When Y3ScAu2 (space group Pmc21, orthorhombic) is calculated with r2SCAN, the states at the Fermi level is 0.87 per eV per atom.
We ran r2SCAN on Ba5Zn5In (space group P-6m2, hexagonal) and found that its states at the Fermi level is 0.67 per eV per atom.